Sb$_2$SeCl (#166); Meep, on r2SCAN+rVV10; WGP extinction ratio at λ = 193 nm: 7.6 dB; optical transmittance of the wire grid at a wavelength of 193 nm: 25 %
Mg$_3$NiO$_4$ (#221); Meep, on r2SCAN+U with the gap of HSE06; WGP extinction ratio at λ = 193 nm: 8.8 dB; optical transmittance of the wire grid at a wavelength of 193 nm: 49 %
Mg$_5$CuAu$_6$ (#71); Meep, on r2SCAN; WGP extinction ratio at λ = 193 nm: 8.4 dB; optical transmittance of the wire grid at a wavelength of 193 nm: 21 %
Mg$_2$Ga$_2$S$_5$ (#164), gap: HSE06, wavelength: 193, period: 100, width: 30, height: 150; an index that was given by hand (remark: with an index that was given by hand); WGP extinction ratio at λ = 193 nm: 38.7 dB; optical transmittance of the wire grid at a wavelength of 193 nm: 20 %; 193 nm refractive index (RI) of the film: 2.71; film k at 193 nm: 1.11
BaPr$_2$NiO$_5$ (#71); Meep, on r2SCAN+U with the gap of HSE06; WGP extinction ratio at λ = 193 nm: 13.8 dB; optical transmittance of the wire grid at a wavelength of 193 nm: 40 %
Gd$_2$W$_4$O$_{15}$ (#14); Meep, on r2SCAN+U with the gap of HSE06; WGP extinction ratio at λ = 193 nm: 24.2 dB; optical transmittance of the wire grid at a wavelength of 193 nm: 23 %
La3Pt4In7 (C2/m), gap: HSE06, wavelength: 193, period: 100, width: 30, height: 150; Meep, on r2SCAN; WGP extinction ratio at λ = 193 nm: 14.9 dB; optical transmittance of the wire grid at a wavelength of 193 nm: 27 %
Y3NiSn3 (C2/m); Meep, on r2SCAN; WGP extinction ratio at λ = 193 nm: 17.2 dB; optical transmittance of the wire grid at a wavelength of 193 nm: 31 %
ordered Mg$_{0.25}$Cd$_{0.5}$Zn$_{0.25}$Te (#82); Meep, on r2SCAN with the gap of HSE06; WGP extinction ratio at λ = 193 nm: 25.1 dB; optical transmittance of the wire grid at a wavelength of 193 nm: 29 %
PrRhIn$_4$ (#51); Meep, on r2SCAN+rVV10; WGP extinction ratio at λ = 193 nm: 12.5 dB; optical transmittance of the wire grid at a wavelength of 193 nm: 28 %
ZnNi$_3$B$_4$O$_{10}$ (#1); Meep, on r2SCAN+U with the gap of HSE06; WGP extinction ratio at λ = 193 nm: 6.9 dB; optical transmittance of the wire grid at a wavelength of 193 nm: 64 %
CdAsP (#33); Meep, on r2SCAN with the gap of HSE06; WGP extinction ratio at λ = 193 nm: 21.4 dB; optical transmittance of the wire grid at a wavelength of 193 nm: 32 %
NiSeO$_4$ (nickel(II) selenate) (#63); Meep, on r2SCAN+U with the gap of HSE06; WGP extinction ratio at λ = 193 nm: 17.8 dB; optical transmittance of the wire grid at a wavelength of 193 nm: 40 %
Y3ZrF (Pm-3m); Meep, on r2SCAN; WGP extinction ratio at λ = 193 nm: 3.0 dB; optical transmittance of the wire grid at a wavelength of 193 nm: 17 %
Bi2Sn2S5 (P-3m1); Meep, on r2SCAN+rVV10 with the gap of HSE06; WGP extinction ratio at λ = 193 nm: 8.5 dB; optical transmittance of the wire grid at a wavelength of 193 nm: 24 %
Y$_3$ZrO (#123); Meep, on r2SCAN; WGP extinction ratio at λ = 193 nm: 15.3 dB; optical transmittance of the wire grid at a wavelength of 193 nm: 25 %
Cu$_2$InSn$_2$ (#129); Meep, on r2SCAN; WGP extinction ratio at λ = 193 nm: 6.2 dB; optical transmittance of the wire grid at a wavelength of 193 nm: 26 %
rhombohedral tetraaluminium tricarbide; Meep, on r2SCAN with the gap of HSE06; WGP extinction ratio at λ = 193 nm: 29.6 dB; optical transmittance of the wire grid at a wavelength of 193 nm: 29 %
Ba2BiSbO6 (R-3); Meep, on r2SCAN with the gap of HSE06; WGP extinction ratio at λ = 193 nm: 21.8 dB; optical transmittance of the wire grid at a wavelength of 193 nm: 36 %